First-principles data

Q: What does GGA-PBEsol give for a thin film exposing the (110) face of WGeSi (about 12 Å thick)?
A: The DOS within ~0.2 eV of E_F is 0.632 states/eV per atom.

Q: What does GGA-PBE give for the (100) surface of Mn2SiGe [P21] (13.7 Å film)?
A: The DOS within ~0.2 eV of E_F is 0.615 states/eV per atom, the spin polarization near the Fermi level is -31.70 % and the largest single-site spin moment (m_max) is 2.803 Bohr magnetons.

Q: What does LDA give for a two-dimensional structure of ZrSnSe4 [P2/m] (2 layers)?
A: The DOS within ~0.2 eV of E_F is 0.241 states/eV per atom.

Task: estimate the GGA-PBEsol result for a (100) film of NiSi (about 8 Å thick, with Al for the outermost Si).
Answer: DOS within ~0.2 eV of E_F 0.546 states/eV per atom

Task: estimate the GGA-PBEsol result for the (111) surface of Ni3Ga [Pm-3m] (6.1 Å film).
Answer: DOS within ~0.2 eV of E_F 1.085 states/eV per atom, spin polarization near the Fermi level -47.05 % and largest single-site spin moment (m_max) 0.320 Bohr magnetons

Q: What does GGA-PBE give for MnP-type palladium monosilicide(100) surface (8.4 Å film)?
A: The DOS within ~0.2 eV of E_F is 0.374 states/eV per atom.

Task: estimate the LDA result for a thin film exposing the (001) face of NiH (nickel monohydride) (about 9 Å thick, with Co for the outermost Ni).
Answer: DOS within ~0.2 eV of E_F 0.836 states/eV per atom, spin polarization near the Fermi level -65.67 % and largest single-site spin moment (m_max) 1.270 Bohr magnetons

Q: What does LDA give for a two-dimensional structure of 1T-tantalum disulphide (3 layers)?
A: The DOS within ~0.2 eV of E_F is 0.492 states/eV per atom.

Task: estimate the GGA-PBEsol result for LiNiOS(11-20) surface [R3m] (6.1 Å film).
Answer: DOS within ~0.2 eV of E_F 0.516 states/eV per atom

Task: estimate the GGA-PBE result for HfNbCN(11-20) surface [R3m] (6.4 Å film).
Answer: DOS within ~0.2 eV of E_F 0.470 states/eV per atom

Q: What does optB86b-vdW give for a two-dimensional structure of HfNbSe4 [P2/m] (1 layer)?
A: The DOS within ~0.2 eV of E_F is 0.439 states/eV per atom.

Q: What does r²SCAN+rVV10 give for PtPdSi [I-4m2]?
A: The DOS within ~0.2 eV of E_F is 0.428 states/eV per atom and the average Fermi velocity is 6.945 10⁵ m/s.